DFT results

According to DFT-PBEsol, trigonal Bi2 Ca1 Mg2 (space group P-3m1) (-3% uniaxial strain along [11-20]) has an avg. transverse strain εT of 0.844 %. According to DFT-PBE, tetragonal Al1 Bi2 Ga1 (space group P-4m2) (+2% uniaxial strain along [001]) has an avg. transverse strain εT of -0.659 %. According to DFT-PBE, In7GaAsSb7 (space group R3m) (-1.2% uniaxial strain along [0001]) has an avg. transverse strain εT of 0.289 %. At the DFT-PBE level, RuCo4Si10 (space group R-3m) (+3% uniaxial strain along [0001]) shows an avg. transverse strain εT of -0.940 %. At the DFT-PBEsol level, rutile (titanium dioxide) (+1.5% uniaxial strain along [001]) shows an avg. transverse strain εT of -0.515 %. According to DFT-PBEsol, MgZnSe2 (space group R3m) (-1.5% uniaxial strain along [0001]) has an avg. transverse strain εT of 0.430 %. At the DFT-PBEsol level, La-123 (La-123) (+2% uniaxial strain along [001]) (remark: doubtful) shows an avg. transverse strain εT of -0.442 %. At the DFT-PBE level, tetragonal barium titanate (+0.8% uniaxial strain along [001]) shows an avg. transverse strain εT of -0.168 %.